## amorphous In-Ga-Zn oxide (In:Ga:Zn = 1:3:2), Zn atom (bonded to 5 O; 2.28 Å from the defect) at an O vacancy holding one H (charge -1; as H on metal; the missing O was bonded to 2 In, 1 Ga and 1 Zn; nearest metals In at 2.0 Å, In at 2.2 Å, Ga at 2.2 Å, Zn at 2.3 Å and Ga at 3.5 Å)
r2SCAN results
remark: such values missed their lab check; a learned potential made the glass; metals trap two of the electrons, and in HSE06 such forms are almost never as stable as charge +1; the sign means little, as η is near 1
⁶⁷Zn NQCC (C_Q): -8.3 MHz
asymmetry parameter η of the electric field gradient tensor: 0.93

## pristine W(100), one impact of a neutral 25 eV He atom, incident along the normal, on a line that passes 1.19 Å from W at the top and 1.11 Å from W 1.5 Å below the top, slab at 0 K, depths below the host's highest atom, negative above it
r²SCAN molecular dynamics results
remark: one trajectory, not a mean
instantaneous separation r between the projectile and its nearest neighbour at 0.4 fs: 3.48 Å
instantaneous separation r between the projectile and its nearest neighbour at 2.2 fs: 2.88 Å
instantaneous separation r between the projectile and its nearest neighbour at 4.1 fs: 2.30 Å
instantaneous separation r between the projectile and its nearest neighbour at 6 fs: 1.78 Å
instantaneous separation r between the projectile and its nearest neighbour at 8 fs: 1.38 Å
instantaneous separation r between the projectile and its nearest neighbour at 10.2 fs: 1.37 Å

## amorphous Si3N4 surface with 4.3 NH2 nm⁻² and 4.3 NH nm⁻², tetrakis(ethylmethylamido)hafnium adsorbed on a full inhibitor layer of acetylacetone (enol) (bound by Hacac + NH2* → C5H7O2* + NH3; 3.4 per nm²), less one molecule per cell,, 1.16 nm² cell
transition-state theory on HSE06-D3(BJ)//r²SCAN+rVV10 results
remark: not checked against measurements; crowded by its periodic images; one patch of a glass that a learned potential made; the slab has a lower form; with estimated vibrations
activation energy for molecular desorption from the Arrhenius equation at 250 °C: 1.00 eV
log10 of the molecular desorption rate constant in s⁻¹ at 150 °C: 10.0
log10 of the molecular desorption rate constant in s⁻¹ at 250 °C: 12.3

## diamond-cubic Ge, Pd diffusing interstitially, path: the lowest for long-range travel, charge 0
PBEsol results
remark: the same calculation in r2SCAN missed its lab check
lowest principal value of the elastic dipole difference, saddle point minus orientation-averaged ground state (positive = expansive): -1.8 eV
middle principal value of the elastic dipole difference between the transition state and the orientational average of the ground state, positive for expansion: -0.9 eV
max. principal value of the migration dipole tensor, transition state minus orientational average of the ground state (> 0 for expansion): -0.2 eV

## the gas-phase dissociation GeF2 → GeF + F
r²SCAN-D4//ωB97X-D3(BJ) results
remark: not checked against measurements
ΔE_diss(0 K): 5.65 eV

## gas-phase dissociative ionization e⁻ + AlMe2(GeH3) → AlMe(GeH3) + CH3⁺ + 2 e⁻
r²SCAN-D4//ωB97X-D3(BJ) results
remark: not checked against measurements
thermodynamic threshold energy at 0 K: 13.33 eV

## Si(100)(2×1) with 0.5 ML NH2 and 0.5 ML H paired on each dimer, with NH2 confined to one side of the row, O atom (in C5H8O2; bonded to C, and to Si of the surface; accepting an H bond from O) of reacted acetylacetone (enol) (inserted into a surface Si-Si bond), coverage 0.85 per nm²
r²SCAN on r²SCAN+rVV10 geometries results
remark: other products may be lower
ground-state QTAIM charge of O: -1.41 e
final-state partial charge on O from Bader analysis, including the charge of the core hole: -0.84 e
change in adsorbate Bader electron population from the ground state to the core-hole state (overestimates electron transfer): 0.29

## Al2O3 on the As-terminated In0.5Ga0.5As(001) surface, Al atom (bonded to 6 O at 1.86 to 2.15 Å; 3.0 Å into the amorphous Al2O3 from the interface) in a stack
HSE06 results
remark: one small model of the interface; the alloy is an ordered stand-in
aluminum partial atomic charge (IAO scheme, ground state): 1.28 e

## monoclinic HfO2, Fe on the Hf site, charge +2, spin 3, about C1 symmetry, nucleus: O with 1 Fe at 2.04 Å and 3 Hf at 2.11 to 2.22 Å, 2.04 Å from the atom with the most spin
r²SCAN on HSE06 geometries results
remark: a lower, rearranged state exists; in a test radical the isotropic part was over 25% off the all-electron value
isotropic hyperfine parameter a for ¹⁷O: -12.7 MHz
axial component of the ¹⁷O hyperfine tensor, (A∥ − A_iso)/2: -2.95 MHz

## gas-phase ion-pair formation e⁻ + SH(OEt) → SH⁻ + OEt⁺ (rearranged) + e⁻
CCSD(T)//ωB97X-D3(BJ) results
remark: not checked against measurements
thermodynamic threshold energy at 0 K: 6.62 eV

## electron-attachment-induced cleavage of vapor-phase SnF2Br2 into neutral SnF2Br and the atomic bromine anion
ωB97M-V//ωB97X-D3(BJ) results
remark: not checked against measurements
thermodynamic threshold energy at 0 K: -0.29 eV

## gaseous NiO(OH)⁻, triplet, anion of: hydroxooxonickel
ωB97M-V//ωB97X-D3(BJ) results
remark: the singlet is spin-contaminated, so the true gap is probably about twice this
ΔE_elec(singlet − triplet): 0.53 eV

## a-InGaZnO4 at a low density of 4.75 g/cm³, Ga atom (with a share of the trapped electrons; neighbours O at 1.84, 1.88 and 1.88 Å; nearest metal In at 2.64 Å; 4.38 Å from the defect) at an O vacancy holding one H (charge -1; as H on metal; the missing O was bonded to 1 In, 1 Ga and 2 Zn; nearest metals Zn at 1.7 Å, Ga at 2.0 Å, Zn at 2.3 Å, In at 2.5 Å and Zn at 3.2 Å)
r2SCAN results
remark: a learned potential made the glass; it may ionize in a larger cell; metals trap two of the electrons, and in HSE06 such forms are almost never as stable as charge +1
change in s-orbital occupation in the atomic sphere relative to the same atom in the defect-free structure: 0.09

## hcp Ru(0001) / C2/m Al8Mo3(010) junction, listed from the bottom up, matched at 14:1 surface cells, strained by up to 2.4%, each crystal's close-packed rows turned from the last one's by 9°
PBEsol + Landauer transport results
remark: the same calculation in r2SCAN missed its lab check on sharp joins of pure metals; an idealized interface; sensitive to the cell, as the crystal has few channels
area-normalized resistance: 52.2 fΩ m²
mean probability of electron backscattering into the lower Ru for incidence from that side: 99.2 %
R̄ (incident from the upper Al8Mo3): 45.0 %
G/A (Landauer): 0.01380 ×10¹⁵ S/m²

## amorphous form of In2O3, O atom (bonded to 3 In; 2.96 Å from the defect) at interstitial H (charge +1; as a hydroxyl; nearest metals In at 2.9 Å, In at 2.9 Å, In at 2.9 Å, In at 3.1 Å and In at 3.1 Å)
LAK on r²SCAN geometries results
remark: such values missed their lab check; a learned potential made the glass
¹⁷O C_Q: 5.45 MHz

## HCN* on γ-TiAl(110) with Al termination
rev-vdW-DF2 results
remark: this method missed its lab check
energy of adsorption (negative = exothermic): -2.53 eV
formation energy w.r.t. CH4(g) + NH3(g) + H2(g): 0.68 eV

## single Co adatom on Mo(110) with In in a quarter of its top layer
r²SCAN+rVV10 results
remark: not checked against measurements; the added element's arrangement is assumed
hopping barrier along the easiest diffusion direction: 0.950 eV

## SiHF3* → SiF3* + H* step on the Si-terminated RhSi(011) slab (MnP prototype, axes b < a < c)
optB88-vdW//rev-vdW-DF2 results
remark: the same calculation in rev-vdW-DF2 missed its lab check; the saddle is mainly another motion than the bond's breaking
activation barrier relative to the adsorbed reactant: 0.05 eV
Ea,app (from the gas-phase reactant): -0.26 eV

## pristine Ru(0001) surface, reaction SiCl4 → SiCl3* + Cl* (dissociative adsorption), 1.01 nm² cell
r²SCAN+rVV10 results
remark: this method missed its lab check on barriers; other bonds change too
reverse barrier height Eb,rev: 2.89 eV

## vacancy-compensated Mg-doped Pca2₁ ZrO2, Mg on 3.12% of cation sites and vacancies on 1.56% of O sites, (111) film at -1% biaxial strain, one quasi-random Zr31MgO63 cell, uniform polarization reversal with oxygen crossing the cation planes, through Pbcm
r²SCAN+rVV10 results
average relative displacement of anions and cations on polarization reversal: 0.689 Å
path-averaged Z* per anion: -1.99 e

## OH adsorbed on bare bixbyite Y2O3(111), coverage 0.52 per nm², intact
HSE06-D3//r²SCAN+rVV10 results
remark: not checked against measurements
adsorption energy, defined as E(adsorbate/surface) − E(surface) − E(free adsorbate): -2.22 eV

## single copper adatom on copper (111) with magnesium on a quarter of the top-layer lattice sites
r²SCAN+rVV10 results
remark: not checked against measurements; the added element's arrangement is assumed
hopping barrier along the easiest diffusion direction: 0.679 eV
exchange-mechanism migration barrier of the adatom at the surface: 0.918 eV

## AbA/BaB/AbA/BaB-stacked 4-layer MoS2, sites lettered from the bottom, anions in capitals
rev-vdW-DF2 results
remark: not checked against measurements
mean electrostatic potential at the atomic positions in layer 2 referenced to that in layer 1 (bottom layer counted first): 8.7 mV
mean electrostatic potential at the atomic positions in layer 3 referenced to that in layer 2 (bottom layer counted first): 0.0 mV
mean electrostatic potential at the atomic positions in layer 4 referenced to that in layer 3 (bottom layer counted first): -8.7 mV

## single Mn adatom on monolayer WSe2
transition-state theory on r²SCAN+rVV10 results
remark: this method missed its lab check on barriers
Γ_hop per path in the easiest direction at 25 °C: 2.3e+10 s⁻¹
Γ_hop per path in the easiest direction at 100 °C: 6.3e+10 s⁻¹

## gas-phase abstraction Ru(cymene)(chd) + H → Ru(cyclo[C(CH(CH2)(CH3))CHCHC(CH3)CHCH])(chd) + H2, chd: 1,3-cyclohexadiene, cymene: p-cymene
ωB97X-D3(BJ) results
Δ‡S at 298 K and 1 bar (doublet PES, referenced to separated reactants): -95.1 J/(mol K)
zero-point energy of the doublet transition state relative to the separated reactants: -6.3 kJ/mol

## Hf(OEt)4 adsorbed on dried amorphous SiO2, with strained, exposed Si and 1.4 free OH per nm², coverage 0.34 per nm², reacted: split into HfC6H15O3 (on O and Si) and C2H5O (on Si), 1 Hf-O bond opened
HSE06-D3//r²SCAN+rVV10 results
remark: the same calculation in r2SCAN+rVV10 missed its lab check; one small patch, and a learned potential made the glass; counts from the monomer, though the vapour can be largely dimers; the surface is metastable, as it has a lower form; other products may be lower
reactive adsorption energy relative to the gas-phase molecule (negative = exothermic): -5.55 eV

## substitutional Mn on the Al site at the Σ3 (112)[1-10] symmetric tilt grain boundary of CsCl-type NiAl, one solute atom per 0.80 nm²
r2SCAN results
remark: not checked against measurements
segregation energy at the most stable site, relative to a substitutional site in bulk NiAl (negative = favorable segregation): -0.15 eV

## an O dangling bond (backed by two Hf) with added H near the interface of amorphous HfO2 on monolayer WS2, 1.2 Å into the amorphous HfO2 from interface 1
HSE06+D3(BJ) results
remark: one site in one model; a lower structure may be missing; not checked against measurements
hydrogen binding energy (positive when bound, relative to the free atom) for a charge-conserving reaction at q = 0: 5.15 eV
binding energy (positive if bound) relative to a free H atom (Fermi level at the VBM of monolayer WS2): 5.14 eV
binding energy (positive if bound) relative to a free H atom (Fermi level at mid-gap of monolayer WS2): 4.11 eV
binding energy (positive if bound) relative to a free H atom (Fermi level at the CBM of monolayer WS2): 3.07 eV

## wurtzite GaN with Sc on 33.3% of the cation sites, (0001) film at -3% biaxial strain, one quasi-random Ga32Sc16N48 cell, single domain
r2SCAN results
remark: not checked against measurements
e33: 0.73 C/m²
e31: -0.64 C/m²
e15: -0.44 C/m²
piezoelectric stress constant e31,f of a clamped thin film: -0.95 C/m²

## amorphous Ta2O5 film surface with an areal OH density of 4.7/nm², reaction O-H* + HfCp2Cl2 → O-Hf(C5H5)2Cl* + HCl (HfCp2Cl2 = dichlorobis(cyclopentadienyl)hafnium), 1.27 nm² cell, gas at 10 Pa
transition-state theory on optB88-vdW//r²SCAN+rVV10 results
remark: r2SCAN+rVV10 missed its lab check on sticking probabilities; one patch of a glass that a learned potential made; the slab has a lower form; with estimated vibrations
Arrhenius activation energy referenced to the adsorbed state at 250 °C: 0.61 eV
log10 k_fwd (k_fwd in s⁻¹, adsorbed reactant) at 250 °C: 5.6
log kb (base 10, backward reaction, s⁻¹) at 250 °C: 10.6
log10 of the fraction of impinging molecules that react at 250 °C: 0.0

## gas-phase reaction Cu(acac)2 → Cu(acac) + acac, acac: acetylacetonate
PBE0-D3(BJ) results
remark: not checked against measurements
reaction enthalpy at 298 K: 305.1 kJ/mol
entropy change on reaction at a temperature of 298 K and a pressure of 1 bar: 205 J/(mol K)

## sinoite (Si2N2O), O-vacancy pair (O_N–V_Si), in its lowest form at each charge
DD-r²SCAN results
remark: not checked against measurements
lowest principal value of the elastic dipole tensor for q = +1, EF = E_VBM (positive = expansive): -19.0 eV
middle eigenvalue of the elastic dipole tensor, charge state +1, EF at the valence band maximum (positive for lattice expansion): -14.8 eV
maximum eigenvalue of the elastic dipole tensor Pij for q = +1 and EF = E_VBM (positive = expansive): 2.7 eV